Computed values

Crystal & Case & Theory & Remark & Activation energy relative to the separately adsorbed reactants [eV] \\
\hline
reaction Ru(C6H6)* + O* → Ru* + cyclo[CH(O)CHCHCHCHCH]* on Ru(0001) & - & rev-vdW-DF2 & this method missed its lab check; the saddle is only one stage's, and another may be higher; the barrier may be too low, as DFT didn't follow the whole path; DFT didn't follow the whole path & 2.30 \\
the reaction acac* + HI* → Hacac* + I* on Ir(111) & Hacac: acetylacetone (enol), acac: acetylacetonate & r²SCAN+rVV10//rev-vdW-DF2 & the same calculation in rev-vdW-DF2 missed its lab check; the path may rise further; only an estimate, as no saddle converged & 0.71 \\
elementary step MoO₂I₂* + Al* → MoO₂I* + AlI* on Mo(321) & - & r²SCAN+rVV10//rev-vdW-DF2 & the same calculation in rev-vdW-DF2 missed its lab check & 0.48 \\
elementary step CHCHCHCHCHO* + O* → CCHCHCHCHO* + OH* on Ni(111) & - & rev-vdW-DF2 & this method missed its lab check & 1.33 \\
elementary step cyclo[CCCH₂CHCCHCHCH₂]* + O* -> cyclo[CCCH₂CHCCCHCH₂]* + OH* on the Rh(211) surface & - & optB88-vdW//rev-vdW-DF2 & the same calculation in rev-vdW-DF2 missed its lab check & 1.26 \\
the reaction AlH(CH3)2* + TiI4* → AlH(CH3)2I* + TiI3* on Al-terminated γ-TiAl(110) & - & r²SCAN+rVV10//rev-vdW-DF2 & the same calculation in rev-vdW-DF2 missed its lab check; the energy of spin polarization is rev-vdW-DF2's; an adsorbed state has a lower form, perhaps behind a barrier; close to its periodic image, so may depend on the cell's size; only an estimate, as no saddle converged; the slab's lower magnetic state isn't used; the top lies below the separated reactants or products & -1.53 \\
elementary step Al(C₂H₅)₃Cl* + NiCl* → Al(C₂H₅)₂Cl* + Ni(C₂H₅)Cl* on Al/Ni-terminated NiAl(110) & - & r²SCAN+rVV10//rev-vdW-DF2 & the same calculation in rev-vdW-DF2 missed its lab check; only an estimate, as no saddle converged; the top lies below the separated reactants or products & -0.04 \\